Pt2ZnIn (I4/mmm, tetragonal) by r²SCAN -> interband ε_2 at 0.5 eV 14, interband ε_2 at 0.75 eV 12, interband ε_2 at 1 eV 13, interband ε_2 at 1.25 eV 11, interband ε_2 at 1.5 eV 9.8, interband ε_2 at 2 eV 8.1
Na3TlCe2Se6 (C2/m, monoclinic) by r2SCAN+rVV10 -> 6s-projected local density of states at the Fermi level per eV per thallium atom 0.95, 6p-projected local density of states at the Fermi level per eV per thallium atom 0.006, 5d-projected local density of states at the Fermi level per eV per cerium atom 0.15, 4f-projected local density of states at the Fermi level per eV per cerium atom 4.56, 4p-projected local density of states at the Fermi level per eV per selenium atom 0.24
Mg5VRh6 (Cmmm, orthorhombic) by r²SCAN -> shortest V–Rh bond length 2.55 angstrom, shortest Mg–Rh bond length 2.60 angstrom
Sc2Ni3Pt3 (Pmmm, orthorhombic) by r²SCAN -> mean Bader atomic volume of scandium 9.2 Å³, mean Bader atomic volume of nickel 12.7 Å³, mean Bader atomic volume of platinum 19.2 Å³